First-principles data

According to DD-RSH-CAM, Ba on C's site in 3C-SiC [F-43m] (remark: this charge state isn't settled) has a nearest-neighbor Ba-Si distance (charge state +4) of 2.71 angstrom, a distance of the Ba atom from the lattice site, charge +4 of 0.09 angstrom, a nearest-neighbor Ba-Si distance (charge state +3) of 2.72 angstrom, a distance of the Ba atom from the lattice site, charge +3 of 0.07 angstrom, a nearest-neighbor Ba-Si distance (charge state +2) of 2.74 angstrom and a distance of the Ba atom from the lattice site, charge +2 of 0.06 angstrom.